Computed values

Within collision-limit rate theory on PBE0-D3(BJ)//ωB97X-D3(BJ), the gas-phase protolysis ScCp2Cl + CH3CH2OH → Sc(CH3CH2O)Cp2 + HCl (remark: the same calculation in ωB97M-V missed its lab check on rates; no saddle was found, and the real rate may be far lower) is found to have a log10 of an upper limit on the rate constant (cm³ molecule⁻¹ s⁻¹) at 100 °C in the high-pressure limit of -18.9, a log10 of an upper limit on the rate constant (cm³ molecule⁻¹ s⁻¹) at 200 °C in the high-pressure limit of -17.3, a log10 of an upper limit on the rate constant (cm³ molecule⁻¹ s⁻¹) at 300 °C in the high-pressure limit of -16.2 and a log10 of an upper limit on the rate constant (cm³ molecule⁻¹ s⁻¹) at 400 °C in the high-pressure limit of -15.4.

the gas-phase insertion AlH(CH3)2 + GeH2 → Al(GeH3)(CH3)2 was studied in collision theory for hard spheres 5 Å across (remark: not checked against measurements; no saddle was found, and the real rate may be far lower; may be far slower at low pressure), where its log10 of an upper limit on the rate constant (cm³ molecule⁻¹ s⁻¹) at 100 °C in the high-pressure limit equals -9.4, its log10 of an upper limit on the rate constant (cm³ molecule⁻¹ s⁻¹) at 200 °C in the high-pressure limit equals -9.4, its log10 of an upper limit on the rate constant (cm³ molecule⁻¹ s⁻¹) at 300 °C in the high-pressure limit equals -9.3 and its log10 of an upper limit on the rate constant (cm³ molecule⁻¹ s⁻¹) at 400 °C in the high-pressure limit equals -9.3.

the gas-phase ligand exchange TaH3Br2 + AlH3 → TaH4Br + AlH2Br was studied in collision-limit rate theory on r2SCAN-D4//ωB97X-D3(BJ) (remark: not checked against measurements; no saddle was found, and the real rate may be far lower; the pair may be trapped as a complex), where its log10 of an upper limit on the rate constant (cm³ molecule⁻¹ s⁻¹) at 100 °C in the high-pressure limit equals -15.1, its log10 of an upper limit on the rate constant (cm³ molecule⁻¹ s⁻¹) at 200 °C in the high-pressure limit equals -13.7, its log10 of an upper limit on the rate constant (cm³ molecule⁻¹ s⁻¹) at 300 °C in the high-pressure limit equals -12.7 and its log10 of an upper limit on the rate constant (cm³ molecule⁻¹ s⁻¹) at 400 °C in the high-pressure limit equals -12.0.

the gas-phase protolysis Ta(NH2)F4 + NH3 → Ta(NH2)2F3 + HF was studied in collision-limit rate theory on ωB97M-V//ωB97X-D3(BJ) (remark: this method missed its lab check on rates; no saddle was found, and the real rate may be far lower), where its log10 of an upper limit on the rate constant (cm³ molecule⁻¹ s⁻¹) at 100 °C in the high-pressure limit equals -19.9, its log10 of an upper limit on the rate constant (cm³ molecule⁻¹ s⁻¹) at 200 °C in the high-pressure limit equals -17.6, its log10 of an upper limit on the rate constant (cm³ molecule⁻¹ s⁻¹) at 300 °C in the high-pressure limit equals -16.1 and its log10 of an upper limit on the rate constant (cm³ molecule⁻¹ s⁻¹) at 400 °C in the high-pressure limit equals -15.0.

the gas-phase ligand exchange TaH2Cl3 + AlH3 → TaH3Cl2 + AlH2Cl was studied in collision-limit rate theory on CCSD(T)//ωB97X-D3(BJ) (remark: not checked against measurements; no saddle was found, and the real rate may be far lower; the pair may be trapped as a complex), where its log10 of an upper limit on the rate constant (cm³ molecule⁻¹ s⁻¹) at 100 °C in the high-pressure limit equals -9.4, its log10 of an upper limit on the rate constant (cm³ molecule⁻¹ s⁻¹) at 200 °C in the high-pressure limit equals -9.3, its log10 of an upper limit on the rate constant (cm³ molecule⁻¹ s⁻¹) at 300 °C in the high-pressure limit equals -9.3 and its log10 of an upper limit on the rate constant (cm³ molecule⁻¹ s⁻¹) at 400 °C in the high-pressure limit equals -9.2.

Within collision-limit rate theory on PW6B95-D3(BJ)//ωB97X-D3(BJ), the gas-phase protolysis Cu(iPr-amd) + H2O2 → Cu(OOH) + HiPr-amd (HiPr-amd: N,N'-diisopropylacetamidine, iPr-amd: N,N'-diisopropylacetamidinate) (remark: the same calculation in ωB97M-V missed its lab check on rates; no saddle was found, and the real rate may be far lower; the pair may be trapped as a complex) is found to have a log10 of an upper limit on the rate constant (cm³ molecule⁻¹ s⁻¹) at 100 °C in the high-pressure limit of -14.4, a log10 of an upper limit on the rate constant (cm³ molecule⁻¹ s⁻¹) at 200 °C in the high-pressure limit of -13.0, a log10 of an upper limit on the rate constant (cm³ molecule⁻¹ s⁻¹) at 300 °C in the high-pressure limit of -12.0 and a log10 of an upper limit on the rate constant (cm³ molecule⁻¹ s⁻¹) at 400 °C in the high-pressure limit of -11.3.

Within collision-limit rate theory on PW6B95-D3(BJ)//ωB97X-D3(BJ), the gas-phase reaction In(NH2)Cl2 + NH3 → In(NH2)2Cl + HCl (remark: the same calculation in ωB97M-V missed its lab check on rates; no saddle was found, and the real rate may be far lower) is found to have a log10 of an upper limit on the rate constant (cm³ molecule⁻¹ s⁻¹) at 100 °C in the high-pressure limit of -23.7, a log10 of an upper limit on the rate constant (cm³ molecule⁻¹ s⁻¹) at 200 °C in the high-pressure limit of -20.6, a log10 of an upper limit on the rate constant (cm³ molecule⁻¹ s⁻¹) at 300 °C in the high-pressure limit of -18.5 and a log10 of an upper limit on the rate constant (cm³ molecule⁻¹ s⁻¹) at 400 °C in the high-pressure limit of -17.0.

Within collision-limit rate theory on PBE0-D3(BJ)//ωB97X-D3(BJ), the gas-phase ligand exchange SiH(N(CH3)2)3 + AlCl3 → SiHCl(N(CH3)2)2 + Al(N(CH3)2)Cl2 (remark: not checked against measurements; no saddle was found, and the real rate may be far lower; the pair may be trapped as a complex; a second search found a slower path, over a saddle) is found to have a log10 of an upper limit on the rate constant (cm³ molecule⁻¹ s⁻¹) at 100 °C in the high-pressure limit of -9.9, a log10 of an upper limit on the rate constant (cm³ molecule⁻¹ s⁻¹) at 200 °C in the high-pressure limit of -9.8, a log10 of an upper limit on the rate constant (cm³ molecule⁻¹ s⁻¹) at 300 °C in the high-pressure limit of -9.7 and a log10 of an upper limit on the rate constant (cm³ molecule⁻¹ s⁻¹) at 400 °C in the high-pressure limit of -9.6.

Within collision-limit rate theory on PBE0-D3(BJ)//ωB97X-D3(BJ), the ligand redistribution Sc(CH3)2Cl(g) + Al(CH3)3(g) → Sc(CH3)3(g) + Al(CH3)2Cl(g) (remark: not checked against measurements; no saddle was found, and the real rate may be far lower; the pair may be trapped as a complex) is found to have a log10 of an upper limit on the rate constant (cm³ molecule⁻¹ s⁻¹) at 100 °C in the high-pressure limit of -18.1, a log10 of an upper limit on the rate constant (cm³ molecule⁻¹ s⁻¹) at 200 °C in the high-pressure limit of -16.0, a log10 of an upper limit on the rate constant (cm³ molecule⁻¹ s⁻¹) at 300 °C in the high-pressure limit of -14.7 and a log10 of an upper limit on the rate constant (cm³ molecule⁻¹ s⁻¹) at 400 °C in the high-pressure limit of -13.7.

gas-phase protolytic ligand exchange between InF3 and (CH3)3CNH2 forming In((CH3)3CNH)F2 and HF was studied in collision-limit rate theory on r2SCAN-D4//ωB97X-D3(BJ) (remark: the same calculation in ωB97M-V missed its lab check on rates; no saddle was found, and the real rate may be far lower; the pair may be trapped as a complex), where its log10 of an upper limit on the rate constant (cm³ molecule⁻¹ s⁻¹) at 100 °C in the high-pressure limit equals -13.0, its log10 of an upper limit on the rate constant (cm³ molecule⁻¹ s⁻¹) at 200 °C in the high-pressure limit equals -12.5, its log10 of an upper limit on the rate constant (cm³ molecule⁻¹ s⁻¹) at 300 °C in the high-pressure limit equals -12.1 and its log10 of an upper limit on the rate constant (cm³ molecule⁻¹ s⁻¹) at 400 °C in the high-pressure limit equals -11.8.

Within collision-limit rate theory on r2SCAN-D4//ωB97X-D3(BJ), the gas-phase protolysis HfH3(CH3O) + H2 → HfH4 + CH3OH (remark: the same calculation in ωB97M-V missed its lab check on rates; no saddle was found, and the real rate may be far lower) is found to have a log10 of an upper limit on the rate constant (cm³ molecule⁻¹ s⁻¹) at 100 °C in the high-pressure limit of -39.8, a log10 of an upper limit on the rate constant (cm³ molecule⁻¹ s⁻¹) at 200 °C in the high-pressure limit of -33.1, a log10 of an upper limit on the rate constant (cm³ molecule⁻¹ s⁻¹) at 300 °C in the high-pressure limit of -28.7 and a log10 of an upper limit on the rate constant (cm³ molecule⁻¹ s⁻¹) at 400 °C in the high-pressure limit of -25.7.

gas-phase Ta(N(CH3)2)5 + HI → Ta(N(CH3)2)4I + HN(CH3)2 was studied in collision theory for hard spheres 5 Å across (remark: not checked against measurements; no saddle was found, and the real rate may be far lower), where its log10 of an upper limit on the rate constant (cm³ molecule⁻¹ s⁻¹) at 100 °C in the high-pressure limit equals -9.6, its log10 of an upper limit on the rate constant (cm³ molecule⁻¹ s⁻¹) at 200 °C in the high-pressure limit equals -9.6, its log10 of an upper limit on the rate constant (cm³ molecule⁻¹ s⁻¹) at 300 °C in the high-pressure limit equals -9.6 and its log10 of an upper limit on the rate constant (cm³ molecule⁻¹ s⁻¹) at 400 °C in the high-pressure limit equals -9.5.

the ligand redistribution WH(O)Cl3(g) + BH3(g) → WH2(O)Cl2(g) + BH2Cl(g) was studied in collision theory for hard spheres 5 Å across (remark: not checked against measurements; no saddle was found, and the real rate may be far lower), where its log10 of an upper limit on the rate constant (cm³ molecule⁻¹ s⁻¹) at 100 °C in the high-pressure limit equals -9.2, its log10 of an upper limit on the rate constant (cm³ molecule⁻¹ s⁻¹) at 200 °C in the high-pressure limit equals -9.2, its log10 of an upper limit on the rate constant (cm³ molecule⁻¹ s⁻¹) at 300 °C in the high-pressure limit equals -9.1 and its log10 of an upper limit on the rate constant (cm³ molecule⁻¹ s⁻¹) at 400 °C in the high-pressure limit equals -9.1.

vapor-phase GeH2 insertion into a bond of HfF4 producing Hf(GeH2F)F3 was studied in collision-limit rate theory on PBE0-D3(BJ)//ωB97X-D3(BJ) (remark: the same calculation in ωB97M-V missed its lab check on rates; no saddle was found, and the real rate may be far lower; may be far slower at low pressure; the bond is only partly broken in the product), where its log10 of an upper limit on the rate constant (cm³ molecule⁻¹ s⁻¹) at 100 °C in the high-pressure limit equals -9.5, its log10 of an upper limit on the rate constant (cm³ molecule⁻¹ s⁻¹) at 200 °C in the high-pressure limit equals -9.5, its log10 of an upper limit on the rate constant (cm³ molecule⁻¹ s⁻¹) at 300 °C in the high-pressure limit equals -9.4 and its log10 of an upper limit on the rate constant (cm³ molecule⁻¹ s⁻¹) at 400 °C in the high-pressure limit equals -9.4.

the gas-phase abstraction Rh(EtCp)(chd) + Br → Rh(cyclo[C(CH2CH2)CHCHCHCH])(chd) + HBr (chd: 1,3-cyclohexadiene) was studied in collision-limit rate theory on ωB97M-V//ωB97X-D3(BJ) (remark: not checked against measurements; no saddle was found, and the real rate may be far lower), where its log10 of an upper limit on the rate constant (cm³ molecule⁻¹ s⁻¹) at 100 °C in the high-pressure limit equals -16.8, its log10 of an upper limit on the rate constant (cm³ molecule⁻¹ s⁻¹) at 200 °C in the high-pressure limit equals -14.8, its log10 of an upper limit on the rate constant (cm³ molecule⁻¹ s⁻¹) at 300 °C in the high-pressure limit equals -13.5 and its log10 of an upper limit on the rate constant (cm³ molecule⁻¹ s⁻¹) at 400 °C in the high-pressure limit equals -12.6.

Within collision-limit rate theory on r2SCAN-D4//ωB97X-D3(BJ), the ligand redistribution ZrHF3(g) + AlH3(g) → ZrH2F2(g) + AlH2F(g) (remark: not checked against measurements; no saddle was found, and the real rate may be far lower; the pair may be trapped as a complex) is found to have a log10 of an upper limit on the rate constant (cm³ molecule⁻¹ s⁻¹) at 100 °C in the high-pressure limit of -15.5, a log10 of an upper limit on the rate constant (cm³ molecule⁻¹ s⁻¹) at 200 °C in the high-pressure limit of -14.0, a log10 of an upper limit on the rate constant (cm³ molecule⁻¹ s⁻¹) at 300 °C in the high-pressure limit of -13.0 and a log10 of an upper limit on the rate constant (cm³ molecule⁻¹ s⁻¹) at 400 °C in the high-pressure limit of -12.3.

the gas-phase oxidative addition Ir(hfac)(CO) + HI → IrH(hfac)I(CO) (hfac: hexafluoroacetylacetonate) was studied in collision theory for hard spheres 5 Å across (remark: not checked against measurements; no saddle was found, and the real rate may be far lower; may be far slower at low pressure), where its log10 of an upper limit on the rate constant (cm³ molecule⁻¹ s⁻¹) at 100 °C in the high-pressure limit equals -9.7, its log10 of an upper limit on the rate constant (cm³ molecule⁻¹ s⁻¹) at 200 °C in the high-pressure limit equals -9.6, its log10 of an upper limit on the rate constant (cm³ molecule⁻¹ s⁻¹) at 300 °C in the high-pressure limit equals -9.6 and its log10 of an upper limit on the rate constant (cm³ molecule⁻¹ s⁻¹) at 400 °C in the high-pressure limit equals -9.5.

Within collision-limit rate theory on CCSD(T)//ωB97X-D3(BJ), the ligand redistribution Zr(CH3)F3(g) + Al(CH3)3(g) → Zr(CH3)2F2(g) + Al(CH3)2F(g) (remark: not checked against measurements; no saddle was found, and the real rate may be far lower; the pair may be trapped as a complex) is found to have a log10 of an upper limit on the rate constant (cm³ molecule⁻¹ s⁻¹) at 100 °C in the high-pressure limit of -11.6, a log10 of an upper limit on the rate constant (cm³ molecule⁻¹ s⁻¹) at 200 °C in the high-pressure limit of -10.9, a log10 of an upper limit on the rate constant (cm³ molecule⁻¹ s⁻¹) at 300 °C in the high-pressure limit of -10.5 and a log10 of an upper limit on the rate constant (cm³ molecule⁻¹ s⁻¹) at 400 °C in the high-pressure limit of -10.2.

the gas-phase abstraction Ru(C2H5)Cp(CO)2 + Br → Ru(CH3CH)Cp(CO)2 + HBr was studied in collision-limit rate theory on ωB97M-V//ωB97X-D3(BJ) (remark: not checked against measurements; no saddle was found, and the real rate may be far lower), where its log10 of an upper limit on the rate constant (cm³ molecule⁻¹ s⁻¹) at 100 °C in the high-pressure limit equals -14.0, its log10 of an upper limit on the rate constant (cm³ molecule⁻¹ s⁻¹) at 200 °C in the high-pressure limit equals -12.6, its log10 of an upper limit on the rate constant (cm³ molecule⁻¹ s⁻¹) at 300 °C in the high-pressure limit equals -11.7 and its log10 of an upper limit on the rate constant (cm³ molecule⁻¹ s⁻¹) at 400 °C in the high-pressure limit equals -11.0.

Within collision theory for hard spheres 5 Å across, the gas-phase oxidative addition RhCp(CO) + GeH4 → RhH(GeH3)Cp(CO) (remark: not checked against measurements; no saddle was found, and the real rate may be far lower; may be far slower at low pressure) is found to have a log10 of an upper limit on the rate constant (cm³ molecule⁻¹ s⁻¹) at 100 °C in the high-pressure limit of -9.5, a log10 of an upper limit on the rate constant (cm³ molecule⁻¹ s⁻¹) at 200 °C in the high-pressure limit of -9.5, a log10 of an upper limit on the rate constant (cm³ molecule⁻¹ s⁻¹) at 300 °C in the high-pressure limit of -9.4 and a log10 of an upper limit on the rate constant (cm³ molecule⁻¹ s⁻¹) at 400 °C in the high-pressure limit of -9.4.